Calculated properties

monoclinic CdS4Zn3(010) slab in #8, 9.6 Å thick film / HSE06 / surface energy 0.4 J/m2
α-molybdenum diboride, Gd_Mo center, sublattice concentration 1/8 / r2SCAN+SOC / density of states within about 0.4 eV of the Fermi level 0.413 states/eV per atom / net spin moment of the cell 6.041 μB / largest spin moment on one atom 6.657 μB / largest orbital moment on one atom, in size 0.004 μB
orthorhombic LAO in #74 / HSE06@PBE / computed band gap 5.5 eV; vs experiment: LaAlO3 (perovskite, R-3c): band gap = 5.6 eV
hexagonal AuO2Rh(10-10) slab in #194, 5.3 Å thick film / PBEsol (remark: doubtful) / work function 5.1 eV
Sc5PtNi4 in P4/mmm / PBEsol / energy of formation -0.6 eV/atom
monoclinic LiNbOS in #12 / MACE-MPA-0+D3(BJ) (machine-learned potential) / shear modulus (Hill average) 56.94 GPa / Young's modulus (Hill average) 146.6 GPa / highest zone-centre vibration of the computed cell 653.4 cm⁻¹ / Poisson's ratio (Hill average) 0.288 / longitudinal speed of sound in a polycrystal 6.317 km/s / transverse speed of sound in a polycrystal 3.449 km/s
Mo2Ta5, (0001) thin film, film thickness ~13 Å, {111}-oriented with respect to the parent cubic axes, W in place of the outermost Ta / HSE06 / density of states within about 0.2 eV of the Fermi level 0.676 states/eV per atom
triclinic Cu4Hg2SSi2Te7 in #1 / PBEsol / energy of mixing from Cu2HgSiS4 and Cu2HgSiTe4 in the Pmn21 structure 13.26 meV/atom
hexagonal C9Ca9SeTe2 in #189 / MGGAC / hole mass (harmonic mean over directions) 0.556 m_e / median energy of the optical transitions 5.859 eV
trigonal C2N3Ta4W in #156 / HSEsol / density of states within about 0.4 eV of the Fermi level 0.223 states/eV per atom
orthorhombic Al2As3Ga(010) slab in #36, 10.4 Å thick film / r2SCAN / electron affinity 3.8 eV
monoclinic LiNa3O4 in #8 / AM05 / mean electron mass 0.97 m_e
tetragonal Al3AuRu2(110) slab in #123, 4.3 Å thick film / r2SCAN / surface energy 1.9 J/m2
monoclinic Hf2S3Se in #6 / evGW0@r2SCAN / computed smallest direct gap 2.005 eV
orthorhombic FeRu2Sn3 in #74 / HSE06 (remark: doubtful: it includes the strain energy of another functional's geometry) / energy of formation -0.2 eV/atom
tetragonal AuInMg2 in #123 / r2SCAN+SOC / density of states within about 0.4 eV of the Fermi level 0.321 states/eV per atom